Relaxed structures from a DFT study of B substituting for Si at the Σ9 (221)[1-10] symmetric tilt grain boundary in diamond-cubic Si

They can include metastable forms and reference structures, such as a clean host or a free molecule. Learned potentials proposed many of the starting structures, and made any amorphous part.

A periodic cell (BSi203), relaxed in r2SCAN:
204
Lattice="11.549 0 0 0 11.549 0 0 0 31.0026" pbc="T T T"
Si 2.888 6.934 0.271
Si 6.736 6.935 0.269
Si 10.585 6.934 0.271
Si 0.962 5.623 0.698
Si 4.813 5.619 0.692
Si 8.659 5.619 0.691
Si 0.963 10.05 1.25
Si 4.812 10.052 1.253
Si 8.663 10.052 1.253
Si 2.887 8.789 1.662
Si 6.737 8.791 1.661
Si 10.587 8.789 1.662
Si 2.886 1.537 2.104
Si 6.737 1.534 2.106
Si 10.587 1.536 2.104
Si 0.962 0.329 2.708
Si 4.81 0.33 2.712
Si 8.662 0.33 2.712
Si 0.963 4.843 2.931
Si 4.814 4.834 2.92
Si 8.66 4.834 2.92
Si 2.886 3.543 3.348
Si 10.586 3.543 3.348
Si 6.736 3.535 3.356
Si 2.888 8.049 3.907
Si 6.738 8.049 3.905
Si 10.588 8.049 3.907
Si 4.812 6.745 4.324
Si 8.661 6.745 4.324
Si 0.962 6.752 4.348
Si 0.963 11.222 4.928
Si 4.811 11.222 4.933
Si 8.665 11.222 4.933
Si 2.885 9.937 5.321
Si 6.736 9.94 5.32
Si 10.587 9.937 5.321
Si 2.887 2.891 5.652
Si 6.738 2.876 5.666
Si 10.589 2.891 5.652
Si 0.961 1.633 6.213
Si 4.8 1.626 6.23
Si 8.671 1.625 6.231
Si 0.964 6.114 6.636
Si 4.814 6.096 6.601
Si 8.664 6.096 6.601
Si 2.882 4.799 7.042
Si 6.736 4.793 7.039
Si 10.589 4.799 7.042
Si 2.879 9.311 7.567
Si 6.739 9.314 7.567
Si 10.599 9.312 7.567
Si 0.96 8.034 8.036
Si 4.806 8.028 7.966
Si 8.663 8.028 7.966
Si 0.964 0.976 8.489
Si 4.785 0.975 8.517
Si 8.692 0.974 8.517
Si 6.734 11.249 8.934
Si 2.858 11.205 8.981
Si 10.61 11.205 8.982
Si 6.739 4.14 9.316
Si 2.871 4.181 9.326
Si 10.608 4.18 9.326
Si 0.96 2.888 9.875
Si 4.793 2.904 9.88
Si 8.676 2.903 9.879
Si 4.808 7.389 10.21
Si 8.671 7.39 10.21
Si 0.966 7.61 10.355
Si 6.734 6.106 10.587
Si 2.833 6.168 10.591
Si 10.635 6.168 10.589
Si 2.675 10.429 11.233
Si 10.8 10.43 11.234
Si 6.737 10.568 11.194
B 0.955 9.279 11.599
Si 4.754 9.293 11.6
Si 8.711 9.294 11.6
Si 0.964 2.222 12.174
Si 4.788 2.199 12.162
Si 8.688 2.199 12.162
Si 2.856 0.871 12.558
Si 6.734 0.935 12.582
Si 10.611 0.871 12.558
Si 6.74 5.418 12.795
Si 2.892 5.453 12.788
Si 10.588 5.453 12.788
Si 0.962 4.243 13.392
Si 4.798 4.221 13.393
Si 8.676 4.221 13.393
Si 0.961 8.616 13.576
Si 4.804 8.519 13.828
Si 8.666 8.52 13.828
Si 2.833 7.314 14.203
Si 6.734 7.264 14.239
Si 10.633 7.314 14.204
Si 2.875 0.144 14.799
Si 6.736 0.147 14.805
Si 10.596 0.144 14.799
Si 0.96 10.345 15.162
Si 4.806 10.381 15.216
Si 8.663 10.382 15.217
Si 0.96 4.622 15.748
Si 4.793 4.632 15.745
Si 8.676 4.631 15.746
Si 2.868 5.964 16.142
Si 10.604 5.964 16.142
Si 6.736 5.924 16.165
Si 2.881 1.496 16.719
Si 6.734 1.512 16.72
Si 10.587 1.496 16.72
Si 0.962 2.763 17.134
Si 4.803 2.768 17.131
Si 8.669 2.768 17.132
Si 0.962 9.994 17.538
Si 4.813 10.019 17.577
Si 8.659 10.02 17.577
Si 2.879 11.213 18.172
Si 6.739 11.231 18.182
Si 10.598 11.213 18.172
Si 2.882 6.718 18.381
Si 6.735 6.714 18.389
Si 10.587 6.718 18.381
Si 0.963 8.013 18.82
Si 4.812 8.012 18.818
Si 8.663 8.012 18.818
Si 0.959 3.503 19.378
Si 4.808 3.502 19.378
Si 8.66 3.503 19.378
Si 2.887 4.811 19.794
Si 6.737 4.807 19.799
Si 10.587 4.811 19.794
Si 2.879 0.324 20.394
Si 6.734 0.331 20.403
Si 10.588 0.324 20.394
Si 0.963 1.614 20.794
Si 4.809 1.612 20.792
Si 8.666 1.612 20.791
Si 0.96 8.662 21.123
Si 4.809 8.661 21.123
Si 8.659 8.661 21.122
Si 2.888 9.918 21.688
Si 6.738 9.918 21.687
Si 10.588 9.918 21.688
Si 2.884 5.46 22.072
Si 6.734 5.458 22.075
Si 10.584 5.46 22.072
Si 0.963 6.76 22.518
Si 4.813 6.759 22.518
Si 8.662 6.759 22.518
Si 0.959 2.243 23.041
Si 4.807 2.242 23.04
Si 8.661 2.242 23.04
Si 2.887 3.531 23.443
Si 6.737 3.528 23.442
Si 10.587 3.531 23.443
Si 2.884 10.565 23.969
Si 6.734 10.565 23.969
Si 10.584 10.565 23.969
Si 0.962 0.316 24.413
Si 4.812 0.316 24.412
Si 8.662 0.316 24.412
Si 0.959 7.406 24.801
Si 4.809 7.406 24.8
Si 8.659 7.406 24.8
Si 2.887 8.662 25.365
Si 6.737 8.663 25.365
Si 10.586 8.662 25.365
Si 2.884 4.16 25.691
Si 6.734 4.158 25.69
Si 10.584 4.16 25.691
Si 0.962 5.444 26.086
Si 4.812 5.444 26.083
Si 8.661 5.444 26.083
Si 0.96 0.967 26.689
Si 4.809 0.967 26.689
Si 8.66 0.967 26.689
Si 2.886 2.272 27.109
Si 6.736 2.271 27.109
Si 10.586 2.272 27.109
Si 2.885 9.314 27.671
Si 6.734 9.315 27.67
Si 10.584 9.314 27.671
Si 0.962 10.61 28.1
Si 4.811 10.61 28.101
Si 8.661 10.61 28.101
Si 0.959 6.1 28.308
Si 4.809 6.101 28.305
Si 8.658 6.101 28.305
Si 2.886 7.306 28.912
Si 6.735 7.307 28.911
Si 10.584 7.306 28.912
Si 2.885 3.015 29.353
Si 6.736 3.014 29.353
Si 10.586 3.015 29.353
Si 0.962 4.276 29.772
Si 4.812 4.275 29.766
Si 8.661 4.275 29.766
Si 0.962 11.396 30.326
Si 4.811 11.396 30.328
Si 8.661 11.396 30.328
Si 2.887 1.161 30.747
Si 6.737 1.161 30.748
Si 10.586 1.161 30.747

A periodic cell (BSi203), relaxed in r2SCAN:
204
Lattice="11.549 0 0 0 11.549 0 0 0 31.0026" pbc="T T T"
Si 2.887 6.934 0.266
Si 6.737 6.932 0.264
Si 10.586 6.932 0.264
Si 0.962 5.618 0.684
Si 4.812 5.618 0.684
Si 8.662 5.617 0.685
Si 8.662 10.047 1.248
Si 0.963 10.047 1.25
Si 4.813 10.047 1.25
Si 2.887 8.787 1.664
Si 6.738 8.785 1.66
Si 10.586 8.785 1.66
Si 2.887 1.531 2.099
Si 6.736 1.532 2.101
Si 10.587 1.532 2.101
Si 0.962 0.326 2.708
Si 4.811 0.326 2.708
Si 8.661 0.327 2.706
Si 0.963 4.835 2.912
Si 4.812 4.835 2.912
Si 8.662 4.833 2.914
Si 2.887 3.539 3.341
Si 6.735 3.54 3.344
Si 10.587 3.54 3.344
Si 2.888 8.048 3.913
Si 6.739 8.042 3.906
Si 10.586 8.042 3.906
Si 0.963 6.74 4.325
Si 4.811 6.74 4.325
Si 8.662 6.735 4.331
Si 0.964 11.22 4.931
Si 4.812 11.22 4.931
Si 8.663 11.22 4.927
Si 2.886 9.94 5.332
Si 6.736 9.936 5.317
Si 10.586 9.936 5.317
Si 2.888 2.887 5.646
Si 6.736 2.888 5.65
Si 10.59 2.888 5.65
Si 0.963 1.632 6.217
Si 4.809 1.632 6.217
Si 8.661 1.633 6.211
Si 0.965 6.089 6.602
Si 4.811 6.089 6.602
Si 8.663 6.08 6.611
Si 2.886 4.787 7.045
Si 6.728 4.785 7.055
Si 10.592 4.784 7.056
Si 2.889 9.319 7.586
Si 6.738 9.307 7.563
Si 10.589 9.307 7.563
Si 0.962 8.023 7.965
Si 4.808 8.023 7.965
Si 8.66 8.021 7.963
Si 0.969 0.987 8.501
Si 4.81 0.986 8.5
Si 8.664 0.986 8.491
Si 6.734 11.235 8.933
Si 10.586 11.236 8.934
Si 2.886 11.243 8.977
Si 2.889 4.135 9.325
Si 6.724 4.132 9.339
Si 10.605 4.132 9.341
Si 0.979 2.866 9.926
Si 4.791 2.867 9.925
Si 8.659 2.89 9.887
Si 0.966 7.398 10.21
Si 4.811 7.397 10.209
Si 8.663 7.393 10.207
Si 2.883 6.106 10.594
Si 6.73 6.111 10.598
Si 10.587 6.112 10.598
Si 6.734 10.589 11.209
Si 10.592 10.59 11.209
Si 2.889 10.624 11.273
Si 0.969 9.285 11.629
Si 4.798 9.284 11.628
Si 8.659 9.283 11.622
Si 1.018 2.191 12.239
Si 4.761 2.19 12.237
Si 8.663 2.249 12.187
Si 6.73 0.954 12.614
Si 10.586 0.956 12.615
Si 2.891 5.449 12.81
Si 6.725 5.473 12.819
Si 10.605 5.473 12.819
Si 2.883 0.848 12.892
Si 0.963 4.239 13.412
Si 4.81 4.238 13.412
Si 8.661 4.274 13.408
Si 8.66 8.531 13.862
Si 0.984 8.596 13.886
Si 4.788 8.596 13.885
Si 2.883 7.286 14.255
Si 6.707 7.309 14.281
Si 10.607 7.309 14.281
B 2.888 0.133 14.839
Si 6.685 0.133 14.818
Si 10.636 0.134 14.818
Si 8.659 10.398 15.229
Si 1.167 10.534 15.181
Si 4.6 10.533 15.181
Si 0.963 4.605 15.766
Si 4.804 4.604 15.766
Si 8.658 4.628 15.764
Si 2.886 5.928 16.172
Si 6.727 5.928 16.183
Si 10.593 5.928 16.183
Si 2.881 1.358 16.512
Si 6.725 1.505 16.72
Si 10.588 1.505 16.72
Si 1.018 2.699 17.091
Si 4.752 2.699 17.092
Si 8.659 2.756 17.132
Si 0.987 10.031 17.536
Si 4.786 10.03 17.535
Si 8.662 10.019 17.584
Si 2.892 11.247 18.173
Si 6.726 11.216 18.169
Si 10.604 11.217 18.169
Si 2.884 6.715 18.392
Si 6.727 6.717 18.398
Si 10.591 6.718 18.398
Si 0.971 8.029 18.798
Si 4.808 8.027 18.799
Si 8.664 8.008 18.82
Si 0.977 3.475 19.338
Si 4.79 3.475 19.339
Si 8.658 3.5 19.372
Si 2.887 4.798 19.789
Si 6.721 4.79 19.781
Si 10.603 4.79 19.78
Si 2.883 0.337 20.392
Si 6.728 0.324 20.39
Si 10.587 0.325 20.391
Si 0.964 1.615 20.791
Si 4.812 1.614 20.791
Si 8.662 1.607 20.784
Si 0.962 8.663 21.108
Si 4.808 8.663 21.108
Si 8.659 8.659 21.12
Si 2.889 9.921 21.675
Si 6.737 9.916 21.681
Si 10.59 9.916 21.681
Si 6.727 5.447 22.059
Si 10.591 5.447 22.058
Si 2.885 5.452 22.064
Si 8.663 6.745 22.501
Si 0.965 6.757 22.504
Si 4.812 6.757 22.504
Si 0.958 2.243 23.037
Si 4.809 2.243 23.037
Si 8.658 2.239 23.032
Si 2.888 3.528 23.44
Si 6.738 3.527 23.439
Si 10.586 3.527 23.439
Si 2.885 10.563 23.958
Si 6.734 10.562 23.962
Si 10.585 10.562 23.962
Si 0.963 0.313 24.406
Si 4.812 0.313 24.406
Si 8.662 0.312 24.405
Si 0.96 7.402 24.788
Si 4.809 7.402 24.788
Si 8.66 7.397 24.786
Si 2.887 8.66 25.354
Si 6.738 8.657 25.354
Si 10.586 8.657 25.354
Si 2.885 4.157 25.687
Si 6.735 4.157 25.686
Si 10.584 4.157 25.686
Si 0.962 5.442 26.076
Si 4.812 5.442 26.076
Si 8.662 5.441 26.079
Si 0.961 0.963 26.683
Si 4.81 0.963 26.683
Si 8.66 0.964 26.682
Si 2.887 2.268 27.103
Si 6.737 2.268 27.103
Si 10.587 2.268 27.103
Si 2.886 9.311 27.661
Si 6.736 9.31 27.661
Si 10.584 9.31 27.661
Si 0.962 10.605 28.093
Si 4.812 10.605 28.093
Si 8.662 10.606 28.093
Si 0.96 6.099 28.298
Si 4.809 6.099 28.299
Si 8.659 6.098 28.3
Si 2.886 7.305 28.906
Si 6.736 7.304 28.905
Si 10.585 7.304 28.905
Si 2.887 3.01 29.348
Si 6.736 3.01 29.348
Si 10.586 3.01 29.348
Si 0.963 4.272 29.759
Si 4.812 4.272 29.759
Si 8.662 4.272 29.76
Si 0.962 11.39 30.323
Si 4.812 11.39 30.323
Si 8.661 11.391 30.322
Si 2.887 1.155 30.742
Si 6.737 1.157 30.742
Si 10.587 1.157 30.742

A periodic cell (BSi203), relaxed in r2SCAN:
204
Lattice="11.549 0 0 0 11.549 0 0 0 31.0026" pbc="T T T"
Si 2.887 6.934 0.259
Si 6.736 6.934 0.261
Si 10.586 6.934 0.259
Si 0.962 5.621 0.681
Si 4.811 5.62 0.681
Si 8.661 5.619 0.681
Si 0.962 10.048 1.245
Si 4.811 10.05 1.245
Si 8.662 10.05 1.245
Si 2.887 8.786 1.656
Si 6.736 8.788 1.655
Si 10.586 8.787 1.655
Si 2.886 1.534 2.097
Si 6.736 1.533 2.097
Si 10.586 1.534 2.097
Si 0.961 0.328 2.703
Si 4.81 0.328 2.704
Si 8.661 0.328 2.704
Si 0.962 4.838 2.912
Si 4.812 4.836 2.909
Si 8.661 4.835 2.909
Si 2.886 3.542 3.339
Si 6.736 3.541 3.339
Si 10.585 3.542 3.339
Si 2.888 8.045 3.902
Si 6.737 8.047 3.9
Si 10.586 8.045 3.901
Si 0.961 6.743 4.329
Si 4.812 6.74 4.322
Si 8.659 6.74 4.322
Si 0.963 11.22 4.923
Si 4.811 11.221 4.926
Si 8.663 11.221 4.926
Si 2.885 9.936 5.315
Si 6.735 9.938 5.314
Si 10.585 9.936 5.314
Si 2.887 2.891 5.644
Si 6.737 2.888 5.645
Si 10.588 2.891 5.644
Si 0.961 1.634 6.207
Si 4.809 1.635 6.211
Si 8.661 1.634 6.211
Si 0.963 6.098 6.612
Si 4.815 6.089 6.6
Si 8.66 6.089 6.6
Si 2.885 4.793 7.043
Si 6.735 4.784 7.05
Si 10.585 4.793 7.043
Si 2.888 9.309 7.562
Si 6.738 9.309 7.561
Si 10.589 9.309 7.562
Si 0.96 8.029 7.986
Si 4.809 8.022 7.962
Si 8.659 8.022 7.962
Si 0.964 0.987 8.486
Si 4.811 0.987 8.493
Si 8.667 0.987 8.493
Si 2.883 11.234 8.933
Si 6.735 11.237 8.932
Si 10.586 11.234 8.933
Si 2.888 4.147 9.325
Si 6.739 4.13 9.336
Si 10.59 4.147 9.324
Si 0.96 2.887 9.886
Si 4.798 2.88 9.905
Si 8.671 2.879 9.905
Si 0.964 7.416 10.244
Si 4.812 7.397 10.208
Si 8.665 7.397 10.208
Si 2.879 6.115 10.601
Si 6.734 6.11 10.593
Si 10.588 6.115 10.601
Si 2.876 10.587 11.208
Si 6.738 10.591 11.208
Si 10.601 10.587 11.208
Si 4.804 9.284 11.627
Si 8.664 9.285 11.627
Si 0.959 9.286 11.703
Si 0.964 2.225 12.183
Si 4.784 2.224 12.216
Si 8.693 2.224 12.217
Si 6.733 0.955 12.617
Si 2.856 0.905 12.665
Si 10.61 0.905 12.665
Si 6.742 5.447 12.807
Si 2.87 5.489 12.826
Si 10.613 5.489 12.826
Si 0.963 4.242 13.413
Si 4.796 4.264 13.411
Si 8.679 4.263 13.41
Si 4.804 8.527 13.866
Si 8.668 8.527 13.866
Si 0.962 8.757 14.037
Si 2.832 7.333 14.282
Si 6.733 7.275 14.263
Si 10.635 7.333 14.281
Si 6.735 0.134 14.821
Si 2.672 11.544 14.857
Si 10.798 11.545 14.858
B 0.957 10.4 15.239
Si 4.753 10.399 15.227
Si 8.712 10.4 15.227
Si 0.959 4.615 15.772
Si 4.803 4.62 15.765
Si 8.664 4.62 15.764
Si 2.886 5.939 16.177
Si 6.735 5.923 16.183
Si 10.585 5.939 16.176
Si 2.861 1.467 16.697
Si 6.732 1.498 16.727
Si 10.601 1.467 16.697
Si 0.96 2.745 17.148
Si 4.789 2.736 17.116
Si 8.679 2.736 17.115
Si 0.96 10.04 17.328
Si 4.802 10.018 17.582
Si 8.669 10.019 17.582
Si 2.855 11.198 18.162
Si 6.739 11.215 18.182
Si 10.625 11.199 18.162
Si 2.87 6.727 18.393
Si 6.735 6.715 18.4
Si 10.6 6.728 18.393
Si 0.966 8.083 18.728
Si 4.811 8.01 18.819
Si 8.669 8.011 18.819
Si 0.959 3.502 19.382
Si 4.797 3.494 19.359
Si 8.669 3.494 19.359
Si 2.884 4.812 19.794
Si 6.737 4.791 19.785
Si 10.59 4.813 19.794
Si 2.87 0.315 20.381
Si 6.732 0.33 20.398
Si 10.595 0.315 20.381
Si 0.963 1.611 20.794
Si 4.802 1.606 20.777
Si 8.674 1.605 20.777
Si 0.96 8.672 21.067
Si 4.808 8.661 21.12
Si 8.661 8.661 21.12
Si 2.884 9.915 21.679
Si 6.739 9.917 21.684
Si 10.594 9.915 21.679
Si 6.735 5.449 22.062
Si 2.884 5.459 22.068
Si 10.585 5.459 22.068
Si 0.964 6.771 22.483
Si 4.816 6.755 22.511
Si 8.661 6.755 22.51
Si 0.959 2.241 23.038
Si 4.804 2.239 23.026
Si 8.663 2.238 23.026
Si 2.887 3.529 23.437
Si 6.738 3.521 23.43
Si 10.588 3.529 23.437
Si 2.883 10.562 23.959
Si 6.734 10.564 23.963
Si 10.586 10.562 23.96
Si 0.963 0.313 24.408
Si 4.81 0.314 24.402
Si 8.664 0.314 24.402
Si 0.96 7.408 24.774
Si 4.811 7.403 24.792
Si 8.658 7.403 24.792
Si 2.887 8.659 25.353
Si 6.737 8.661 25.358
Si 10.587 8.66 25.354
Si 2.885 4.159 25.684
Si 6.735 4.154 25.679
Si 10.584 4.159 25.684
Si 0.962 5.447 26.066
Si 4.814 5.441 26.075
Si 8.66 5.441 26.075
Si 0.961 0.965 26.683
Si 4.809 0.965 26.679
Si 8.661 0.965 26.679
Si 2.886 2.271 27.101
Si 6.737 2.268 27.099
Si 10.587 2.271 27.101
Si 2.885 9.312 27.659
Si 6.735 9.313 27.662
Si 10.585 9.312 27.66
Si 0.962 10.607 28.092
Si 4.811 10.608 28.091
Si 8.662 10.608 28.091
Si 0.96 6.101 28.291
Si 4.811 6.098 28.296
Si 8.658 6.098 28.296
Si 2.886 7.305 28.901
Si 6.736 7.306 28.903
Si 10.585 7.305 28.901
Si 2.886 3.013 29.345
Si 6.736 3.012 29.344
Si 10.586 3.013 29.345
Si 0.962 4.276 29.755
Si 4.812 4.273 29.757
Si 8.661 4.273 29.757
Si 0.962 11.392 30.32
Si 4.811 11.393 30.319
Si 8.662 11.393 30.319
Si 2.886 1.159 30.739
Si 6.737 1.158 30.739
Si 10.587 1.159 30.739

A periodic cell (BSi203), relaxed in r2SCAN:
204
Lattice="11.549 0 0 0 11.549 0 0 0 31.0026" pbc="T T T"
Si 2.886 6.938 0.269
Si 6.736 6.937 0.271
Si 10.586 6.938 0.269
Si 0.962 5.622 0.689
Si 4.81 5.623 0.691
Si 8.662 5.623 0.691
Si 0.963 10.057 1.264
Si 4.813 10.051 1.256
Si 8.661 10.051 1.256
Si 2.887 8.791 1.665
Si 6.737 8.787 1.67
Si 10.587 8.791 1.666
Si 2.886 1.538 2.108
Si 6.736 1.539 2.105
Si 10.586 1.538 2.108
Si 0.961 0.337 2.724
Si 4.811 0.333 2.711
Si 8.66 0.333 2.712
Si 0.962 4.84 2.917
Si 4.81 4.84 2.92
Si 8.664 4.84 2.92
Si 2.885 3.546 3.349
Si 6.736 3.547 3.346
Si 10.587 3.546 3.35
Si 6.738 8.043 3.918
Si 2.886 8.051 3.91
Si 10.589 8.051 3.911
Si 0.962 6.744 4.329
Si 4.805 6.742 4.338
Si 8.667 6.741 4.339
Si 4.813 11.227 4.932
Si 8.663 11.227 4.932
Si 0.963 11.238 4.952
Si 2.884 9.945 5.322
Si 6.736 9.942 5.32
Si 10.587 9.945 5.322
Si 2.885 2.895 5.655
Si 6.738 2.896 5.65
Si 10.592 2.896 5.656
Si 4.81 1.641 6.214
Si 8.662 1.641 6.214
Si 0.961 1.649 6.251
Si 0.964 6.091 6.605
Si 4.801 6.086 6.617
Si 8.676 6.086 6.618
Si 6.735 4.8 7.045
Si 2.87 4.779 7.074
Si 10.6 4.779 7.075
Si 2.886 9.32 7.567
Si 6.739 9.314 7.565
Si 10.591 9.321 7.568
Si 0.96 8.027 7.963
Si 4.805 8.031 7.964
Si 8.664 8.031 7.964
Si 4.811 0.999 8.494
Si 8.668 1 8.495
Si 0.966 1.033 8.55
Si 2.876 11.25 8.936
Si 6.735 11.247 8.928
Si 10.594 11.251 8.937
Si 6.739 4.164 9.325
Si 2.842 4.112 9.359
Si 10.637 4.113 9.361
Si 4.805 2.907 9.887
Si 8.663 2.908 9.888
Si 0.959 2.826 10.124
Si 0.963 7.397 10.207
Si 4.798 7.42 10.212
Si 8.678 7.42 10.212
Si 2.882 6.105 10.593
Si 6.733 6.145 10.591
Si 10.582 6.106 10.593
Si 6.737 10.595 11.203
Si 2.861 10.66 11.226
Si 10.615 10.661 11.226
Si 0.958 9.301 11.602
Si 4.782 9.323 11.619
Si 8.684 9.323 11.619
B 0.967 2.248 12.161
Si 4.76 2.227 12.176
Si 8.718 2.228 12.177
Si 2.669 1.105 12.548
Si 10.799 1.107 12.549
Si 6.734 0.963 12.59
Si 2.844 5.401 12.795
Si 10.633 5.4 12.794
Si 6.738 5.462 12.799
Si 0.96 4.029 13.26
Si 4.808 4.25 13.384
Si 8.662 4.25 13.385
Si 0.96 8.543 13.841
Si 4.791 8.53 13.842
Si 8.678 8.529 13.842
Si 2.862 7.25 14.236
Si 10.602 7.249 14.236
Si 6.732 7.291 14.254
Si 6.736 0.145 14.797
Si 2.856 0.205 14.753
Si 10.616 0.205 14.754
Si 0.96 10.409 15.221
Si 4.777 10.415 15.196
Si 8.692 10.415 15.196
Si 0.958 4.541 15.651
Si 4.807 4.612 15.743
Si 8.659 4.613 15.743
Si 2.858 5.89 16.147
Si 10.612 5.89 16.147
Si 6.735 5.925 16.166
Si 2.876 1.492 16.723
Si 6.734 1.494 16.723
Si 10.591 1.493 16.723
Si 0.961 2.761 17.137
Si 4.807 2.754 17.131
Si 8.664 2.754 17.132
Si 0.962 10.016 17.577
Si 4.802 10.02 17.56
Si 8.67 10.021 17.56
Si 2.887 11.221 18.185
Si 6.739 11.213 18.175
Si 10.591 11.221 18.185
Si 2.875 6.697 18.371
Si 6.734 6.714 18.386
Si 10.593 6.697 18.371
Si 0.963 8.004 18.813
Si 4.804 8.005 18.798
Si 8.672 8.005 18.797
Si 0.959 3.502 19.378
Si 4.809 3.499 19.375
Si 8.658 3.499 19.375
Si 2.887 4.805 19.8
Si 6.737 4.807 19.798
Si 10.587 4.805 19.8
Si 2.883 0.328 20.404
Si 6.733 0.323 20.396
Si 10.583 0.328 20.404
Si 0.963 1.614 20.796
Si 4.814 1.611 20.794
Si 8.66 1.612 20.794
Si 0.959 8.656 21.118
Si 4.805 8.656 21.108
Si 8.663 8.656 21.108
Si 2.887 9.914 21.686
Si 6.737 9.909 21.678
Si 10.588 9.914 21.685
Si 2.885 5.457 22.075
Si 6.734 5.457 22.074
Si 10.583 5.457 22.075
Si 0.963 6.757 22.518
Si 4.812 6.759 22.514
Si 8.662 6.759 22.514
Si 0.959 2.243 23.043
Si 4.81 2.242 23.041
Si 8.657 2.242 23.041
Si 2.888 3.528 23.445
Si 6.737 3.53 23.445
Si 10.586 3.528 23.445
Si 2.884 10.562 23.967
Si 6.734 10.56 23.962
Si 10.583 10.562 23.967
Si 0.962 0.313 24.412
Si 4.813 0.312 24.41
Si 8.66 0.312 24.41
Si 0.959 7.405 24.799
Si 4.809 7.406 24.797
Si 8.659 7.406 24.797
Si 2.887 8.662 25.365
Si 6.736 8.662 25.364
Si 10.586 8.662 25.365
Si 2.885 4.159 25.692
Si 6.734 4.16 25.692
Si 10.583 4.159 25.692
Si 0.962 5.443 26.084
Si 4.812 5.445 26.083
Si 8.661 5.445 26.083
Si 0.96 0.965 26.69
Si 4.81 0.965 26.687
Si 8.659 0.965 26.688
Si 2.887 2.27 27.109
Si 6.736 2.272 27.109
Si 10.585 2.27 27.109
Si 2.885 9.315 27.67
Si 6.734 9.315 27.669
Si 10.584 9.315 27.67
Si 0.962 10.61 28.105
Si 4.811 10.61 28.102
Si 8.661 10.61 28.102
Si 0.959 6.101 28.304
Si 4.809 6.102 28.305
Si 8.658 6.102 28.305
Si 2.885 7.308 28.911
Si 6.735 7.308 28.912
Si 10.585 7.308 28.911
Si 2.886 3.014 29.353
Si 6.736 3.015 29.353
Si 10.585 3.014 29.354
Si 0.962 4.276 29.765
Si 4.811 4.277 29.766
Si 8.661 4.277 29.766
Si 0.961 11.396 30.333
Si 4.811 11.395 30.33
Si 8.66 11.395 30.33
Si 6.737 1.162 30.748
Si 2.887 1.161 30.75
Si 10.586 1.162 30.75
